Formula; System; Theory; Remark; Result
cyclopentadienyl adsorbate on Rh(100); -; r2SCAN+rVV10//rev-vdW-DF2; the same calculation in rev-vdW-DF2 missed its lab check; formation energy with CH4(g) and H2(g) as reference states 3.55 eV
adsorbed SiH3SiHSiH3 on NiSi(111) (mixed Ni/Si termination, CO precoverage 8.6 nm⁻²); slab cell with a surface area of 1.16 nm²; r2SCAN+rVV10//rev-vdW-DF2; "the same calculation in rev-vdW-DF2 missed its lab check on clean surfaces; the layer rearranges into a higher form than its reference, and a lower one may exist"; "formation energy with SiH4(g) and H2(g) as reference states 0.57 eV; adsorption energy relative to that on the clean surface (positive = destabilized) 1.80 eV"
OH adsorbed on Mo(110) precovered with 1.1 PhMe per nm²; slab cell with a surface area of 1.75 nm²; RPBE//rev-vdW-DF2; the same calculation in rev-vdW-DF2 missed its lab check on clean surfaces; formation energy with H2O(g) and H2(g) as reference states -0.82 eV
interstitial Ga near the interface of amorphous SiO2 on amorphous InGaZnO4 (model 2); 0.5 Å into the amorphous InGaZnO4 from interface 2, bonded to 5 O at charge +3, bonded to 1 In + 3 O at charge +1, Fermi level at the VBM of amorphous InGaZnO4, against α-Ga; HISS; "one site in one model; includes a wider rearrangement of the stack; the defect moves or rebonds away from this site; not converged with the cell's size; a hybrid's energy for a metal is a doubtful reference; not checked against measurements"; E^f (q = +2) -5.48 eV
P on Si's site near the interface of SiO2 on the polar faces of 4H-SiC; 1.4 Å into the 4H-SiC from interface 2, the C face, (000-1), of 4H-SiC against SiO2, at a site bonded to 4 C, Fermi level at the VBM of 4H-SiC, against black P and Si; r2SCAN; "one site in one model; not checked against measurements"; E^f (q = +1) -0.36 eV
self-trapped holes (a peroxide at charge +2) in amorphous InGaZnO4 of low density (5.53 g/cm³); on atoms within a few Å of an O site at the valence band maximum, originally bonded to Ga at 1.95 Å, Zn at 1.97 Å, Zn at 2.04 Å and Zn at 2.08 Å, Fermi level at the CBM, relative to the perfect film; r2SCAN; "a learned potential made the glass; not checked against measurements, and a related check on crystals missed; one site in one model"; defect formation energy E^f[X^q] for q = +2 2.16 eV
H-occupied O vacancy in amorphous Sn-Zn oxide with Sn:Zn = 1:1; mean over sites, Fermi level at the conduction band minimum, against ½O2 and ½H2; HSE06 (relaxed in HSE06); "a learned potential made the glass; not checked against measurements; some of its traps are shallow in r2SCAN, and may ionise in a larger cell"; defect formation energy E^f[X^q] for q = -1 3.99 eV
CH3CHI on F/Ir(111) at an F precoverage of 11.6 atoms/nm²; slab cell with a surface area of 1.03 nm²; RPBE//rev-vdW-DF2; the same calculation in rev-vdW-DF2 missed its lab check on clean surfaces; E_f [CH4(g)/HI(g)/H2(g) reference] 1.23 eV